## Ga4As3N in P-43m
WC results
electronic density of states near the Fermi level (within about 0.4 eV): 0.172 states/eV per atom

## cobalt oxide CoO in Cmc21
DFT (PBEsol) results
electronic density of states near the Fermi level (within about 0.4 eV): 0.838 states/eV per atom
frequency of the highest optical mode at Γ in the computed cell: 515.0 cm-1
maximum site-projected spin moment: 1.880 μB
experiment: CoO (NaCl type): ordered moment = 3.8 μB (for Co, low temperature, type 2 structure, moment 11.5 deg from [001], neutron diffraction)

## Hf-Zr-Mo-Cr compound HfZrMo3Cr in R3m
r2SCAN meta-GGA results
electronic density of states near the Fermi level (within about 0.4 eV): 0.608 states/eV per atom
frequency of the highest optical mode at Γ in the computed cell: 332.0 cm-1
enthalpy of mixing ΔH_mix from the R-3m end members Hf2Mo3Cr and Zr2Mo3Cr: 0.007 meV per atom

## zirconium molybdenum nitride Zr5MoN6 in P-3m1
rMS-RPBEl results
electronic density of states near the Fermi level (within about 0.4 eV): 0.437 states/eV per atom

## calcium lanthanum iron carbide Ca3LaFe4C4 in I4mm, (100)-plane biaxial strain: -1%
MS-B86bl results
electronic density of states near the Fermi level (within about 0.4 eV): 0.732 states/eV per atom

## Nb3C2As in P63/mmc
DFT (PBEsol) results
electronic density of states near the Fermi level (within about 0.4 eV): 0.488 states/eV per atom
Hill shear modulus: 133.2 GPa
VRH-averaged elastic modulus E: 336.8 GPa
elastic stiffness coefficient c11: 381.1 GPa
elastic stiffness coefficient c12: 110.6 GPa
elastic stiffness coefficient c13: 198.1 GPa

## MnP-type ZrTe
DFT (PBEsol) results
electronic density of states near the Fermi level (within about 0.4 eV): 0.482 states/eV per atom

## TaMo2WN2 in P4mm
DFT (PBEsol) results
electronic density of states near the Fermi level (within about 0.4 eV): 0.335 states/eV per atom
frequency of the highest optical mode at Γ in the computed cell: 616.5 cm-1

## LaIrGa3 in Fmm2
HISS results
electronic density of states near the Fermi level (within about 0.4 eV): 0.443 states/eV per atom

## Cu2PtNiSr4P4 in Imm2, (001)-plane biaxial strain: +2%
DFT (PBEsol) results
remark: doubtful
electronic density of states near the Fermi level (within about 0.4 eV): 0.329 states/eV per atom

## calcium beryllium copper arsenide Ca3Be2Cu2As4 in P-3m1
DFT (PBEsol) results
electronic density of states near the Fermi level (within about 0.4 eV): 0.159 states/eV per atom
Hill shear modulus: 45.08 GPa
VRH-averaged elastic modulus E: 112.2 GPa
elastic stiffness coefficient c11: 161.3 GPa
elastic stiffness coefficient c12: 51.00 GPa
elastic stiffness coefficient c13: 37.15 GPa

## tantalum hafnium niobium carbide Ta4HfNb3C4 in P1
r2SCAN meta-GGA results
electronic density of states near the Fermi level (within about 0.4 eV): 0.402 states/eV per atom
Hill shear modulus: 121.0 GPa
VRH-averaged elastic modulus E: 310.7 GPa
frequency of the highest optical mode at Γ in the computed cell: 664.9 cm-1
enthalpy of mixing ΔH_mix from the C2/m end members TaNbC and TaHfC: -1.279 meV per atom
Poisson's ratio from the Hill-averaged bulk and shear moduli: 0.283